First-principles data

Q: What does DFT-HSE06 give for PbGe₃Si₁₄C₂ (Pm, no. 6) (biaxially strained by +1% in the (100) plane)?
A: The computed band gap is 0.16 eV.